* orthorhombic Mg3ZnO4 (No. 47): r2SCAN meta-GGA density ρ 4.47 g/cm3, ΔE vs. competing phases 23 meV atom⁻¹, energy of cohesion 4.86 eV per atom